At the ωB97M-V//r2SCAN+rVV10 level, CoCp(CO)2 adsorbed on fluorinated monoclinic HfO2(001), with 7.6 bridging F per nm² (adsorbed as the whole molecule, 0.95 per square nanometre) (remark: not checked against measurements; one of several forms of this termination; the surface is metastable, as it has a lower form) shows an adsorption energy (negative if bound) of -1.01 eV.

At the RPBE-D3//r2SCAN+rVV10 level, C2H2 on am-SiO2 with a surface OH concentration of 4.1×10¹⁴ cm⁻² (adsorbed as the whole molecule, 0.69 per square nanometre) (remark: the same calculation in r2SCAN+rVV10 missed its lab check; one small patch, and a learned potential made the glass; the surface is metastable, as it has a lower form; at best metastable, as a reacted form is lower in r2SCAN+rVV10) shows an adsorption energy (negative if bound) of -0.46 eV.